First-principles data

Formula	Space group	Method	Lowest Γ-point phonon frequency excluding acoustic modes (imaginary reported as negative) [cm^-1]
In₄GaYN₆	Cm	GFN1-xTB (tight binding)	47.79
HgAl3	P-6m2	GGA-PBEsol	42.75